{"compound": "Al2Sr3Si4", "space_group": "P-62m", "method": "r²SCAN", "volume [Å³ per atom]": 24.0}
{"compound": "Ti3K2F11", "space_group": "Amm2", "method": "r2SCAN+U", "volume [Å³ per atom]": 16.8}
{"compound": "Co2Fe3Th", "space_group": "P6/mmm", "method": "r²SCAN", "volume [Å³ per atom]": 15.0}
{"compound": "OsFeO4", "space_group": "Pnc2", "method": "r2SCAN+U", "volume [Å³ per atom]": 10.5}
{"compound": "CoBiO3", "space_group": "Pcca", "method": "r²SCAN", "volume [Å³ per atom]": 13.8}
{"compound": "BiCuCa", "space_group": "P63mc", "method": "HSE06", "volume [Å³ per atom]": 25.1}
{"compound": "LuMn4Al8", "space_group": "I4/mmm", "method": "r²SCAN", "volume [Å³ per atom]": 15.2}
{"compound": "AcCrS3", "space_group": "Pnma", "method": "r²SCAN", "volume [Å³ per atom]": 21.2}
{"compound": "AlInTl2Te4", "space_group": "I-42m", "method": "r2SCAN+rVV10", "volume [Å³ per atom]": 31.9}
{"compound": "Gd2SiO", "space_group": "R-3m", "method": "r²SCAN", "volume [Å³ per atom]": 19.5}
{"compound": "W5Ta5Ge2C8", "space_group": "R3m", "method": "r²SCAN", "volume [Å³ per atom]": 11.9}
{"compound": "Ta2Na8O9", "space_group": "P-1", "method": "PBE", "volume [Å³ per atom]": 14.8}